First-principles data

DFT (r2SCAN) gives Cd3SeTe2 [#119] a calculated widest gap near the Fermi level of 0.991 eV and a calculated gap between filled and empty levels of 0.991 eV. hybrid DFT (HSE06) gives neutral antisite Al on the In sublattice in AlAsGaIn2P3 [#38] (32-atom simulation cell) a calculated widest gap near the Fermi level of 1.622 eV and a calculated gap between filled and empty levels of 1.622 eV. DFT-PBE predicts that Ta at the Sn position in O4SnTi [#119] (substituted fraction x = 1/5) (remark: doubtful: the moment doesn't fit the electron count, so bands are partly filled on this k-mesh) has a calculated widest gap near the Fermi level of 2.519 eV and a calculated gap between filled and empty levels of 0.000 eV. hybrid DFT (HSE06) gives Br at the S position in a sheet of GaS (substituted fraction x = 1/18) a calculated widest gap near the Fermi level of 2.269 eV, a calculated gap between filled and empty levels of 0.324 eV and a largest spin moment on one atom of 0.120 μB.